{"formula": "Zn2Sn2AsBi2Sb", "sg": "P1", "xc": "SevenNet-l3i5 (machine-learned potential)", "bulk elastic modulus [GPa]": 38}
{"formula": "Bi2STeCl2", "sg": "P3m1", "xc": "LDA", "bulk elastic modulus [GPa]": 27}
{"formula": "titanium vanadium nitride (Ti2V2N3)", "sg": "C2/m", "xc": "MACE-MPA-0 (machine-learned potential)", "bulk elastic modulus [GPa]": 211}
{"formula": "aluminum titanium oxide (Al2Ti4O11)", "sg": "P-1", "xc": "SevenNet-l3i5+D3(BJ) (machine-learned potential)", "bulk elastic modulus [GPa]": 22}